Relaxed structures from a DFT study of Be on C's site next to O on C's site in C (Fd-3m)

They can include metastable forms and reference structures, such as a clean host or a free molecule. Learned potentials proposed many of the starting structures, and made any amorphous part.

A periodic cell (BeC254O), relaxed in HSE06:
256
Lattice="-7.0913 7.0913 7.0913 7.0913 -7.0913 7.0913 7.0913 7.0913 -7.0913" pbc="T T T"
C 6.207 6.202 -6.19
C 7.079 5.3 -5.298
C 4.43 6.202 -4.429
C 7.905 6.153 -4.381
C 6.207 7.963 -4.429
C 5.313 5.314 -3.542
C 8.846 5.313 -3.541
C 3.545 7.091 -3.546
C 7.079 7.071 -3.528
C 9.749 2.66 -2.66
C 4.429 4.43 -2.658
C 2.658 6.205 -2.659
C 4.431 7.974 -2.658
C 7.979 4.422 -2.649
C 6.188 6.207 -2.642
C 3.546 1.776 -1.774
C 7.091 1.771 -1.772
C 10.635 1.773 -1.774
C 5.318 3.545 -1.772
C 8.861 3.54 -1.767
C 3.544 5.319 -1.772
C 7.088 5.316 -1.769
C 1.773 7.092 -1.773
C 5.31 7.088 -1.763
C 3.546 8.863 -1.775
C 9.749 0.886 -0.887
C 4.433 2.658 -0.885
C 7.978 2.656 -0.883
C 2.659 4.435 -0.887
C 6.204 4.431 -0.884
C 0.886 6.206 -0.887
C 4.426 6.205 -0.881
C 2.659 7.977 -0.886
C 6.204 7.977 -0.884
C 0.887 9.748 -0.888
C 4.433 9.748 -0.887
C 2.657 11.506 -0.903
C 7.091 -0.001 0
C 10.634 0 0
C 1.804 1.82 -0.047
C 5.319 1.77 0.002
C 8.863 1.771 0.002
C 12.402 1.772 0
C 3.546 3.546 -0.004
C 7.091 3.544 0.001
C 0 3.553 0
C 1.773 5.321 0
C 5.316 5.318 0.001
C 0.002 7.092 0.002
C 3.543 7.091 0.003
C 1.773 8.864 0
C 0.002 10.636 0.002
C 3.548 10.632 -0.003
O 0.816 0.957 0.816
C 6.205 -0.887 0.886
C 9.749 -0.886 0.888
C 4.432 0.885 0.888
C 7.977 0.885 0.887
C 11.519 0.886 0.887
C 2.662 2.657 0.901
C 6.207 2.66 0.887
C 9.749 2.659 0.886
C 0.887 4.436 0.887
C 4.433 4.432 0.89
C 7.978 4.432 0.886
C -0.887 6.206 0.886
C 2.658 6.206 0.888
C 6.205 6.205 0.887
C 0.887 7.978 0.887
C 4.431 7.978 0.887
C -0.888 9.748 0.887
C 2.659 9.75 0.886
C 0.888 11.523 0.888
C 7.091 -1.773 1.773
C 10.636 -1.773 1.773
Be 1.791 -0.019 1.791
C 5.317 0 1.773
C 8.863 -0.001 1.773
C 12.406 0 1.773
C -0.047 1.82 1.804
C 3.564 1.785 1.793
C 7.091 1.772 1.774
C 10.634 1.773 1.773
C 1.773 3.549 1.773
C 8.864 3.546 1.773
C 5.328 3.554 1.776
C 0 5.321 1.773
C 3.545 5.319 1.773
C 7.094 5.321 1.773
C -1.773 7.092 1.773
C 1.773 7.092 1.773
C 5.318 7.091 1.772
C 0 8.864 1.774
C 3.545 8.865 1.773
C 1.773 10.638 1.773
C 2.655 -2.653 2.655
C 6.203 -2.659 2.658
C 9.75 -2.66 2.659
C 4.425 -0.882 2.655
C 7.977 -0.887 2.659
C 6.205 0.887 2.659
C 9.749 0.885 2.659
C 2.711 0.959 2.711
C 0.901 2.657 2.662
C 4.449 2.676 2.657
C 7.978 2.659 2.659
C 11.52 2.659 2.659
C -0.887 4.435 2.659
C 2.662 4.433 2.662
C 6.211 4.437 2.658
C -2.659 6.205 2.658
C 0.888 6.206 2.659
C 4.432 6.205 2.659
C -0.887 7.977 2.659
C 2.659 7.979 2.659
C 0.886 9.75 2.659
C -0.903 11.506 2.657
C 3.542 -3.542 3.542
C 7.091 -3.545 3.544
C 5.314 -1.769 3.542
C 8.864 -1.772 3.544
C 7.091 0 3.545
C -1.774 1.776 3.546
C 5.323 1.775 3.548
C 8.864 1.77 3.543
C -0.004 3.546 3.546
C 7.092 3.547 3.546
C 10.636 3.544 3.544
C 3.55 3.55 3.55
C -1.772 5.319 3.544
C 1.773 5.319 3.545
C 5.319 5.319 3.545
C -3.546 7.091 3.545
C 0.003 7.091 3.543
C 3.544 7.091 3.544
C -1.775 8.863 3.546
C 1.772 8.865 3.545
C -0.003 10.632 3.548
C 3.55 0.018 3.551
C 1.793 1.785 3.564
C 6.202 -4.43 4.429
C 4.428 -2.656 4.429
C 7.976 -2.657 4.429
C 2.655 -0.882 4.426
C 6.203 -0.885 4.431
C 0.888 0.885 4.432
C 4.442 0.885 4.442
C 7.977 0.886 4.431
C -0.885 2.658 4.433
C 2.657 2.676 4.449
C 6.208 2.66 4.433
C 9.75 2.653 4.427
C -2.658 4.43 4.429
C 0.89 4.432 4.433
C 4.434 4.435 4.434
C 7.981 4.431 4.431
C -4.43 6.202 4.43
C -0.881 6.205 4.427
C 2.659 6.205 4.432
C 6.204 6.205 4.429
C -2.658 7.974 4.431
C 0.887 7.978 4.431
C 4.429 7.979 4.429
C -0.887 9.748 4.433
C 5.316 -3.543 5.316
C 8.868 -3.538 5.311
C 3.542 -1.769 5.314
C 7.091 -1.771 5.317
C 1.773 0 5.317
C 5.324 0.003 5.324
C 0.002 1.77 5.319
C 3.548 1.775 5.323
C 7.093 1.772 5.32
C -1.772 3.545 5.318
C 5.319 3.546 5.319
C 8.867 3.536 5.31
C 1.776 3.554 5.328
C -3.542 5.314 5.314
C 0.001 5.318 5.316
C 3.545 5.319 5.319
C 7.088 5.318 5.318
C -1.763 7.088 5.31
C 1.772 7.091 5.318
C 5.311 7.087 5.311
C 4.429 -4.43 6.202
C 7.974 -4.422 6.194
C 2.658 -2.659 6.203
C 6.202 -2.657 6.202
C 0.886 -0.887 6.205
C 4.431 -0.885 6.203
C 2.659 0.887 6.205
C 6.208 0.886 6.208
C 0.887 2.66 6.207
C 4.433 2.66 6.208
C -0.884 4.431 6.204
C 2.658 4.437 6.211
C 6.206 4.43 6.206
C -6.19 6.202 6.207
C -2.642 6.207 6.188
C 0.887 6.205 6.205
C 4.429 6.205 6.205
C -4.429 7.963 6.207
C -0.885 7.977 6.204
C 6.194 7.981 6.194
C 7.044 7.059 7.044
C 3.543 -3.545 7.091
C 1.772 -1.773 7.091
C 5.317 -1.771 7.091
C 0 -0.001 7.091
C 3.545 0 7.091
C -1.772 1.771 7.092
C 1.773 1.772 7.091
C 5.32 1.772 7.093
C 0.001 3.544 7.092
C 3.546 3.547 7.093
C -5.299 5.3 7.079
C -1.769 5.316 7.088
C 1.773 5.321 7.094
C 5.318 5.318 7.088
C -3.528 7.071 7.079
C -4.381 6.153 7.905
C 6.194 -4.422 7.974
C 4.429 -2.657 7.976
C 2.659 -0.887 7.977
C 0.887 0.885 7.977
C 4.431 0.886 7.977
C -0.883 2.656 7.978
C 2.659 2.659 7.978
C -2.649 4.422 7.979
C 0.886 4.432 7.978
C 4.431 4.431 7.981
C -3.541 5.313 8.846
C 5.311 -3.538 8.868
C 3.544 -1.772 8.864
C 1.773 -0.001 8.863
C 0.002 1.771 8.863
C 3.543 1.77 8.864
C -1.768 3.54 8.861
C 1.773 3.546 8.864
C 5.31 3.536 8.867
C 2.659 -2.66 9.75
C 0.888 -0.886 9.749
C -0.887 0.886 9.749
C 2.658 0.885 9.749
C -2.66 2.66 9.749
C 0.886 2.659 9.749
C 4.426 2.653 9.75
C 1.773 -1.773 10.636
C 0 0 10.634
C -1.774 1.773 10.635
C 1.773 1.773 10.634
C 3.544 3.544 10.636
C 0.887 0.886 11.519
C 2.659 2.659 11.52
C 1.772 0 12.406
C 0 1.772 12.402

A periodic cell (BeC254O, charge -1, net moment 1 μB), relaxed in HSE06:
256
Lattice="-7.0913 7.0913 7.0913 7.0913 -7.0913 7.0913 7.0913 7.0913 -7.0913" pbc="T T T"
C 4.436 6.203 -4.435
C 7.905 6.159 -4.394
C 3.55 7.09 -3.55
C 3.542 3.543 -3.543
C 5.315 5.315 -3.545
C 8.843 5.318 -3.549
C 7.083 7.074 -3.538
C 2.655 2.659 -2.655
C 6.202 2.657 -2.657
C 9.749 2.661 -2.66
C 4.429 4.431 -2.658
C 7.979 4.425 -2.653
C 2.661 6.206 -2.661
C 4.439 7.976 -2.665
C 6.191 6.209 -2.648
C 3.534 1.775 -1.76
C 7.09 1.772 -1.771
C 5.317 3.545 -1.772
C 8.861 3.542 -1.769
C 1.773 3.552 -1.773
C 3.545 5.321 -1.773
C 7.089 5.318 -1.772
C 1.774 7.092 -1.775
C 5.313 7.09 -1.767
C 3.55 8.862 -1.779
C 2.642 0.879 -0.86
C 6.205 0.887 -0.886
C 9.75 0.887 -0.886
C 0.884 2.673 -0.883
C 4.432 2.662 -0.881
C 7.978 2.657 -0.884
C 2.662 4.439 -0.885
C 6.205 4.433 -0.885
C 0.887 6.208 -0.887
C 4.429 6.209 -0.883
C 2.661 7.978 -0.889
C 2.654 11.505 -0.904
C 7.09 0 0.002
C 5.317 1.772 0.003
C 8.864 1.771 0.001
C 12.417 1.763 0.001
C 1.794 1.85 0.019
C 7.092 3.545 0
C 0 3.56 0
C 3.559 3.563 0.004
C 1.774 5.326 0
C 5.322 5.324 0.001
C 0.002 7.093 0.002
C 3.545 7.094 0.001
C 1.774 8.864 -0.002
C -0.001 10.631 0
C 3.546 10.633 -0.005
C 1.783 12.389 -0.019
C 6.203 -0.886 0.887
C 9.749 -0.887 0.888
C 4.429 0.887 0.89
C 7.978 0.885 0.886
C 11.527 0.883 0.885
C -0.884 2.673 0.885
C 2.688 2.695 0.901
C 6.207 2.661 0.886
C 9.753 2.658 0.885
C 0.889 4.445 0.89
C 4.441 4.443 0.888
C 7.98 4.432 0.885
C -0.888 6.208 0.887
C 2.66 6.21 0.887
C 6.208 6.208 0.886
C 0.886 7.978 0.887
C 4.432 7.98 0.886
C 2.659 9.751 0.885
C 0.884 11.52 0.885
O 0.957 1.149 0.958
C 7.089 -1.773 1.774
Be 1.774 0.022 1.774
C 5.314 0.001 1.773
C 8.864 -0.001 1.773
C 12.419 -0.004 1.759
C 3.566 1.793 1.796
C 7.092 1.77 1.77
C 10.64 1.771 1.77
C 0.019 1.85 1.795
C 8.866 3.544 1.771
C -1.773 3.552 1.773
C 1.782 3.57 1.783
C 5.331 3.557 1.775
C 0 5.326 1.774
C 3.549 5.326 1.773
C 7.095 5.321 1.772
C -1.775 7.092 1.775
C 1.772 7.095 1.772
C 5.319 7.094 1.772
C -0.002 8.864 1.774
C 3.545 8.866 1.772
C 1.77 10.638 1.771
C -0.019 12.389 1.783
C -0.86 0.879 2.643
C 2.652 -2.651 2.653
C 6.203 -2.66 2.66
C 9.748 -2.66 2.661
C 4.423 -0.881 2.655
C 7.977 -0.887 2.659
C 6.204 0.886 2.658
C 9.753 0.884 2.656
C 2.723 0.958 2.723
C -2.656 2.659 2.656
C 0.901 2.695 2.688
C 4.452 2.678 2.659
C 7.979 2.654 2.653
C -0.885 4.439 2.662
C 2.666 4.446 2.666
C 6.212 4.435 2.655
C -2.661 6.206 2.661
C 0.887 6.21 2.66
C 4.432 6.208 2.657
C -0.889 7.978 2.662
C 2.656 7.98 2.657
C 0.884 9.751 2.659
C -0.904 11.505 2.654
C 3.541 -3.541 3.541
C 7.09 -3.547 3.548
C 5.313 -1.769 3.542
C 8.863 -1.772 3.545
C 7.091 0 3.544
C -1.76 1.775 3.534
C 5.324 1.774 3.548
C 8.866 1.768 3.54
C -3.543 3.543 3.542
C 7.094 3.538 3.537
C -1.773 5.321 3.546
C 1.773 5.326 3.549
C 5.318 5.318 3.541
C 8.863 5.315 3.544
C -3.551 7.09 3.55
C 0.001 7.094 3.545
C 3.539 7.094 3.54
C 7.09 7.089 3.545
C 1.771 8.866 3.545
C 5.316 8.864 3.545
C -0.005 10.633 3.547
C 3.555 0.022 3.556
C 1.796 1.793 3.567
C 0.003 3.563 3.559
C 3.551 3.554 3.551
C -1.78 8.862 3.551
C 6.204 -4.435 4.436
C 4.429 -2.657 4.429
C 7.976 -2.657 4.432
C 2.655 -0.881 4.423
C 6.204 -0.885 4.431
C 0.89 0.887 4.43
C 4.445 0.884 4.446
C 7.978 0.885 4.43
C -0.882 2.662 4.432
C 6.207 2.655 4.43
C 9.752 2.651 4.424
C -2.659 4.431 4.429
C 0.888 4.443 4.442
C 4.433 4.434 4.433
C 7.978 4.414 4.416
C -4.435 6.203 4.437
C -0.883 6.209 4.43
C 2.657 6.208 4.432
C 6.201 6.197 4.422
C -2.666 7.976 4.439
C 0.886 7.98 4.433
C 4.421 7.976 4.421
C 2.659 2.678 4.452
C 5.317 -3.545 5.318
C 3.541 -1.769 5.314
C 7.09 -1.77 5.317
C 1.773 0.001 5.315
C 5.325 0.003 5.326
C 0.003 1.772 5.317
C 3.548 1.774 5.324
C 7.093 1.77 5.318
C -1.772 3.545 5.317
C 5.316 3.538 5.317
C 8.867 3.531 5.305
C 1.774 3.557 5.331
C -3.545 5.315 5.315
C 0 5.324 5.322
C 3.54 5.318 5.319
C 7.089 5.288 5.292
C -1.768 7.09 5.313
C 1.772 7.094 5.32
C 5.296 7.087 5.296
C 3.544 8.864 5.316
C 4.436 -4.435 6.205
C 2.66 -2.66 6.203
C 6.203 -2.654 6.203
C 0.887 -0.886 6.203
C 4.431 -0.885 6.204
C -0.886 0.887 6.205
C 2.658 0.886 6.205
C 6.208 0.885 6.209
C -2.658 2.657 6.203
C 0.886 2.661 6.207
C 4.429 2.655 6.208
C 7.978 2.654 6.202
C -0.886 4.433 6.205
C 2.655 4.435 6.212
C 6.199 4.416 6.2
C -2.648 6.209 6.191
C 0.885 6.208 6.208
C 4.422 6.197 6.201
C 7.966 6.168 6.185
C 6.19 7.951 6.19
C 6.936 6.909 6.937
C 3.547 -3.547 7.09
C 1.773 -1.773 7.09
C 5.317 -1.77 7.091
C 0.001 0 7.09
C 3.544 0 7.091
C -1.771 1.772 7.09
C 1.77 1.77 7.092
C 5.318 1.77 7.094
C 0 3.545 7.092
C 3.536 3.538 7.094
C -1.772 5.318 7.09
C 1.771 5.321 7.096
C 5.292 5.288 7.09
C -3.538 7.074 7.083
C 3.544 7.089 7.09
C -4.394 6.159 7.905
C 4.432 -2.657 7.977
C 2.659 -0.887 7.977
C 0.886 0.885 7.978
C 4.429 0.885 7.979
C -0.884 2.657 7.979
C 2.653 2.654 7.979
C 6.201 2.654 7.979
C -2.653 4.425 7.979
C 0.884 4.432 7.98
C 4.416 4.414 7.978
C 6.184 6.168 7.966
C -3.549 5.318 8.844
C 3.545 -1.772 8.864
C 1.772 -0.001 8.865
C 0.001 1.771 8.864
C 3.539 1.768 8.867
C -1.77 3.542 8.862
C 1.77 3.544 8.866
C 5.305 3.531 8.867
C 3.544 5.315 8.864
C 2.661 -2.66 9.749
C 0.888 -0.887 9.75
C -2.66 2.661 9.75
C -0.887 0.887 9.75
C 2.656 0.884 9.753
C 0.885 2.658 9.753
C 4.423 2.651 9.753
C 1.77 1.771 10.641
C 0.884 0.883 11.527
C 1.759 -0.004 12.42
C 0.001 1.763 12.417

A periodic cell (BeC254O, charge -2), relaxed in HSE06:
256
Lattice="-7.0913 7.0913 7.0913 7.0913 -7.0913 7.0913 7.0913 7.0913 -7.0913" pbc="T T T"
C 5.319 7.091 -5.32
C 4.434 6.205 -4.433
C 4.431 9.748 -4.431
C 5.321 5.316 -3.549
C 3.55 7.094 -3.546
C 5.317 8.862 -3.544
C 3.546 10.635 -3.544
C 4.433 4.424 -2.668
C 7.984 4.431 -2.664
C 2.667 6.208 -2.663
C 6.206 6.203 -2.661
C 4.433 7.977 -2.658
C 2.659 9.751 -2.657
C 3.545 1.772 -1.773
C 1.779 3.547 -1.769
C 5.322 3.539 -1.78
C 8.881 3.546 -1.788
C 3.55 5.307 -1.785
C 7.095 5.315 -1.777
C 5.317 7.086 -1.774
C 3.544 8.862 -1.771
C 2.658 0.887 -0.886
C 6.207 0.888 -0.889
C 9.737 0.892 -0.878
C 0.902 2.656 -0.87
C 4.433 2.657 -0.889
C 7.986 2.657 -0.894
C 2.662 4.427 -0.889
C 6.207 4.423 -0.895
C 0.888 6.208 -0.884
C 4.429 6.181 -0.907
C 2.656 7.97 -0.894
C 6.198 7.976 -0.879
C 4.428 9.745 -0.876
C 2.659 11.517 -0.879
C 3.545 0.003 0
C 7.091 0.003 0
C 10.635 0 0
C 1.781 1.775 0.009
C 5.32 1.774 -0.002
C 8.859 1.772 0.004
C 0.003 3.547 0.007
C 3.548 3.543 0
C 7.097 3.543 -0.008
C 1.772 5.312 0
C 5.32 5.304 -0.015
C 3.55 7.057 -0.028
C 7.089 7.087 -0.003
C 1.75 8.865 -0.021
C 5.299 8.855 0.018
C 3.542 10.623 0.015
C 1.772 12.409 0
C 2.658 -0.882 0.886
C 6.209 -0.877 0.889
C 9.751 -0.884 0.887
C 0.886 0.887 0.887
C 4.433 0.89 0.886
C 7.976 0.891 0.889
C 11.524 0.887 0.884
C -0.888 2.658 0.887
C 2.663 2.657 0.891
C 6.207 2.66 0.883
C 9.751 2.66 0.886
C 0.883 4.427 0.89
C 4.432 4.428 0.883
C 7.979 4.43 0.885
C -0.891 6.208 0.895
C 2.654 6.19 0.882
C 6.196 6.187 0.87
C 4.398 7.944 0.872
C 0.878 7.97 0.884
C 2.654 9.701 0.882
C -0.885 9.751 0.888
C 0.893 11.517 0.888
C -0.885 13.295 0.885
C 3.407 8.694 1.635
C 3.546 -1.759 1.774
C 10.638 -1.773 1.773
C 7.112 -1.747 1.779
C 1.771 0.003 1.773
C 5.32 0.008 1.774
C 8.87 0.008 1.774
C -0.002 1.772 1.773
C 3.547 1.775 1.775
C 7.091 1.776 1.774
C 10.639 1.773 1.772
C 1.772 3.543 1.776
C 5.319 3.546 1.771
C 8.866 3.545 1.772
C -0.013 5.307 1.778
C 3.544 5.314 1.772
C 7.091 5.315 1.767
C -1.774 7.094 1.778
C 1.743 7.057 1.778
C 5.324 7.076 1.751
C 0.001 8.862 1.772
C -1.772 10.635 1.774
C 1.787 10.623 1.771
C 0.003 12.407 1.771
C 2.644 7.944 2.626
C 6.241 7.93 2.588
C 9.753 -2.658 2.659
C 2.666 -2.648 2.656
C 6.245 -2.608 2.672
C 0.888 -0.885 2.659
C 4.436 -0.871 2.664
C 7.992 -0.87 2.661
C -0.887 0.885 2.659
C 2.658 0.89 2.661
C 6.206 0.893 2.66
C 9.755 0.891 2.659
C 0.883 2.657 2.661
C 4.431 2.66 2.659
C 7.978 2.662 2.659
C -0.896 4.424 2.661
C 2.655 4.428 2.661
C 6.204 4.433 2.658
C -2.661 6.205 2.663
C 0.864 6.181 2.657
C 4.429 6.205 2.657
C 7.983 6.197 2.662
C -0.886 7.977 2.661
C -2.659 9.748 2.659
C 0.896 9.745 2.657
C -0.883 11.521 2.658
C 1.776 -1.768 3.546
C 8.878 -1.76 3.548
C 0 -0.001 3.546
C 3.546 0.008 3.549
C 7.097 0.011 3.548
C 1.77 1.774 3.548
C 5.316 1.778 3.544
C 8.866 1.776 3.546
C -0.008 3.539 3.55
C 3.542 3.546 3.548
C 7.09 3.548 3.544
C -1.777 5.316 3.549
C 1.757 5.304 3.549
C 5.314 5.321 3.542
C 8.867 5.314 3.543
C -3.548 7.091 3.548
C -0.002 7.086 3.545
C 7.086 7.092 3.525
C -1.772 8.862 3.546
C 1.789 8.855 3.527
C 0.006 10.633 3.541
C 3.578 -3.454 3.572
C 7.113 -3.524 3.571
C 5.332 -1.74 3.56
C 3.522 7.076 3.552
C 7.999 -2.639 4.433
C 2.661 -0.877 4.437
C 6.213 -0.868 4.441
C 0.883 0.888 4.435
C 4.432 0.893 4.434
C 7.978 0.891 4.431
C -0.891 2.656 4.437
C 2.655 2.66 4.435
C 6.2 2.661 4.428
C -2.662 4.43 4.437
C 0.877 4.423 4.435
C 4.429 4.433 4.432
C 7.977 4.434 4.432
C -4.434 6.204 4.434
C -0.889 6.203 4.435
C 2.642 6.187 4.424
C 6.197 6.213 4.425
C -2.66 7.977 4.433
C 0.893 7.976 4.426
C -4.432 9.749 4.431
C -0.883 9.747 4.428
C 2.693 9.743 4.408
C 6.274 -4.363 4.502
C 4.444 -2.608 4.473
C 4.359 7.93 4.469
C 7.103 -5.295 5.332
C 5.343 -3.524 5.341
C 7.097 -1.763 5.326
C 3.551 -1.747 5.34
C 1.772 0.003 5.319
C 5.319 0.011 5.325
C 8.866 0.001 5.315
C -0.007 1.77 5.325
C 3.546 1.776 5.319
C 7.083 1.777 5.311
C -1.778 3.541 5.326
C 1.764 3.543 5.325
C 5.316 3.548 5.318
C 8.86 3.544 5.319
C -3.549 5.316 5.323
C -0.005 5.315 5.323
C 3.539 5.315 5.319
C 7.086 5.324 5.314
C -1.774 7.091 5.319
C 1.769 7.087 5.317
C 5.297 7.092 5.314
C 3.54 8.848 5.323
C 0.005 8.862 5.312
C 4.436 -4.43 6.202
C 2.665 -2.655 6.206
C 6.205 -2.639 6.227
C 0.886 -0.887 6.203
C 4.433 -0.87 6.22
C 2.661 0.891 6.204
C 6.202 0.891 6.207
C 0.877 2.657 6.214
C 4.431 2.662 6.206
C 7.962 2.655 6.191
C -0.892 4.431 6.212
C 2.656 4.43 6.207
C 6.204 4.434 6.205
C -2.661 6.206 6.207
C 0.884 6.205 6.206
C 4.433 6.197 6.211
C 7.975 6.206 6.203
C 7.087 -7.088 7.087
C 5.319 -5.318 7.088
C 3.549 -3.546 7.09
C 1.773 -1.773 7.091
C 5.32 -1.76 7.106
C 3.546 0.008 7.098
C 7.087 0.001 7.094
C 1.776 1.772 7.088
C 5.318 1.776 7.094
C -0.016 3.546 7.109
C 3.544 3.545 7.094
C 7.09 3.544 7.088
C -1.774 5.323 7.095
C 1.771 5.318 7.093
C 5.315 5.314 7.095
C 4.431 -2.658 7.981
C 2.659 -0.884 7.98
C 0.894 0.892 7.965
C 4.431 0.891 7.983
C -0.912 2.652 8.012
C 2.658 2.66 7.979
C -2.663 4.443 7.986
C 0.886 4.436 7.984
C 4.433 4.43 7.981
C 5.314 -3.55 8.866
C 3.545 -1.773 8.866
C 1.772 0 8.863
C 0.003 1.757 8.859
C 3.544 1.773 8.867
C 1.771 3.545 8.868
C -1.748 3.637 8.897
C 2.661 -2.662 9.753
C 2.656 0.887 9.752
C 0.883 2.661 9.756
O -2.509 3.004 9.902
Be -1.782 1.801 10.629
C 1.768 1.774 10.638
C 3.547 3.542 10.634
C 0.877 0.892 11.52
C 1.767 0.003 12.407
C -0.89 0.892 13.288
